Calculated properties

| Compound | Symmetry | Case | Theory | Remark | Result |
|---|---|---|---|---|---|
| IrSi | Pnma | interstitial Rh | optB86b-vdW on r2SCAN geometries | not checked against measurements; it pushes an atom of Ir off its site | solution energy of Rh relative to bulk Rh 1.61 eV |
| lone W adatom at a step of Rh(100) whose edge runs along a close-packed row | - | - | PBEsol | the same calculation in r2SCAN+rVV10 missed its lab check on metal adatoms; one such structure, met by chance | E_ads relative to the isolated atom, incorporated or surface-restructured configuration -8.951 eV |